- Tl2CdGeSe4 [#121]: rMS-RPBEl formation energy -0.38 eV/atom
- CaPt2GeSi [#129]: vdW-DF3-opt2 (remark: doubtful: it includes the strain energy of another functional's geometry) formation energy -0.87 eV/atom
- Y2InN [#63]: r2SCAN+D3(BJ) formation energy -1.27 eV/atom
- Li5CaZn5Sn [#8]: PBEsol formation energy -0.16 eV/atom
- Cs3TlGa2O6 [#12]: LDA (remark: doubtful: it includes the strain energy of another functional's geometry) formation energy -1.69 eV/atom
- Ir2RhAl8 [#71]: SOGGA (remark: doubtful: it includes the strain energy of another functional's geometry) formation energy -0.60 eV/atom
- Cs2CdPb [Cmcm]: PBEsol+D3(BJ) (remark: doubtful: it includes the strain energy of another functional's geometry) formation energy -0.13 eV/atom
- Sr2PrSbO6 [#14]: r²SCAN formation energy -2.95 eV/atom